Calculated properties

Crystal; Symmetry; System; Theory; Calculated band gap [eV]
triclinic C10H6Se2; P-1; -; DFT-LDA; 2.24
monoclinic C2H4N2S2; P2_1/c; -; r2SCAN+D3(BJ); 2.37
monoclinic Ni2Pd2TiZr2As4; Pm; +1.5% biaxial strain parallel to (001); DFT-LDA; 0.00
rhombohedral titanium sulfide Ti2S3; R-3; uniaxial strain ε = -1.5% along [11-20]; HSE; 0.00
Cs2Na3Br5; C2/m; -; SCAN; 4.60
monoclinic bismuth bromide BiBr3; P2_1/c; uniaxial strain ε = +1% along [010]; PBE0@PBE; 4.11
tetragonal scandium palladium telluride ScPd6Te; P4/mmm; -; HSE; 0.00
orthorhombic barium nickel bismuth oxide Ba4NiBiO8; Cmmm; -; TASK; 0.00